Calculated properties

formula  space group  theory  electron effective mass [m_e]
F₅Rb  I4₁/amd, tetragonal  DFT-PBEsol  0.50